{"compound": "trigonal SnGa2Rh2", "space_group": "P-3m1", "method": "vdW-DF", "lowest zone-center optical phonon frequency (negative if imaginary) [cm^-1]": 79.13}
{"compound": "Mo2GaC MAX phase", "space_group": "P63/mmc", "system": "+2% uniaxial strain along [1-100], other dimensions held", "method": "PET-OMat-S (machine-learned potential)", "lowest zone-center optical phonon frequency (negative if imaginary) [cm^-1]": 71.14}
{"compound": "trigonal Hf2ZrSSe5", "space_group": "P3m1", "system": "-1.5% [11-20] uniaxial strain, lateral dimensions fixed", "method": "rVV10", "lowest zone-center optical phonon frequency (negative if imaginary) [cm^-1]": 18.56}
{"compound": "cubic Ir3V", "space_group": "Pm-3m", "method": "DFT (PBEsol)", "lowest zone-center optical phonon frequency (negative if imaginary) [cm^-1]": 124.0}
{"compound": "tetragonal Zn2InZr", "space_group": "I-4m2", "method": "HSE06 hybrid DFT", "lowest zone-center optical phonon frequency (negative if imaginary) [cm^-1]": 52.84}
{"compound": "MgTa2O6", "space_group": "P42/mnm", "system": "+1.6% uniaxial strain along [110]", "method": "HSE06 hybrid DFT", "lowest zone-center optical phonon frequency (negative if imaginary) [cm^-1]": -28.23}
{"compound": "hexagonal Au2Ba", "space_group": "P6/mmm", "system": "lattice fixed to that of BaCu2", "method": "DFT-LDA", "lowest zone-center optical phonon frequency (negative if imaginary) [cm^-1]": -72.26}
{"compound": "tetragonal Zn3Mg4O7", "space_group": "I4/mmm", "method": "rigid-ion Morse (force field)", "lowest zone-center optical phonon frequency (negative if imaginary) [cm^-1]": 98.39}
{"compound": "trigonal AlIn5As6", "space_group": "P3m1", "system": "-2.25% [1-100] uniaxial strain, lateral dimensions fixed", "method": "r2SCAN meta-GGA", "lowest zone-center optical phonon frequency (negative if imaginary) [cm^-1]": 28.77}
{"compound": "cubic Rb3TeF", "space_group": "Pm-3m", "system": "+1% (001) biaxial strain", "method": "DFT-LDA", "lowest zone-center optical phonon frequency (negative if imaginary) [cm^-1]": 48.94}
{"compound": "Hg3ZnSe4", "space_group": "R3m", "system": "+2% biaxial strain in the (11-20) plane, other dimensions held", "method": "Stillinger-Weber (force field)", "lowest zone-center optical phonon frequency (negative if imaginary) [cm^-1]": 31.69}
{"compound": "monoclinic SnAg2BaS2Se2", "space_group": "C2", "system": "-1% (001) biaxial strain", "method": "HSE06 hybrid DFT", "lowest zone-center optical phonon frequency (negative if imaginary) [cm^-1]": 38.88}
{"compound": "β-tin", "system": "uniaxially strained by +0.5% along [100]", "method": "optB88-vdW", "lowest zone-center optical phonon frequency (negative if imaginary) [cm^-1]": 41.08}
{"compound": "rhombohedral Ir2PtSi4", "space_group": "R-3m", "system": "pressurized to 3 GPa", "method": "r2SCAN meta-GGA", "lowest zone-center optical phonon frequency (negative if imaginary) [cm^-1]": 58.92}
{"compound": "trigonal SnInAuPd2", "space_group": "P3m1", "method": "MACE-MPA-0 (machine-learned potential)", "lowest zone-center optical phonon frequency (negative if imaginary) [cm^-1]": 49.32}
{"compound": "RuIrNiAl3", "space_group": "P4mm", "method": "DFT (PBEsol)", "lowest zone-center optical phonon frequency (negative if imaginary) [cm^-1]": 108.4, "basal-plane ρ_e-ph at 300 K [μΩ-cm]": 7.861, "300 K lattice-scattering resistivity along c [μΩ-cm]": 8.290, "λ": 0.168, "mean free path of electrons at 300 K [nm]": 24.25}